Computed values

[r²SCAN+rVV10] ErSrRbBr₆ (P-31c): formation energy from the elements = -2.19 eV/atom
[r²SCAN+rVV10] ZrSc₂Sb₃ (I4/mmm): formation energy from the elements = -1.00 eV/atom
[r²SCAN] Bi₂SnInAu₄ (Imma): formation energy from the elements = -0.06 eV/atom
[r²SCAN] Ga₉Pt₂Ho₃ (Immm): formation energy from the elements = -0.76 eV/atom